According to DFT-r2SCAN, tricobalt carbide (Co₃C) (space group Pnma) has a shear modulus of 72 GPa and a Young's modulus of 198 GPa. According to DFT-r2SCAN, Ni₃Pt₂B₂ (space group C2/m) has a shear modulus of 72 GPa and a Young's modulus of 197 GPa.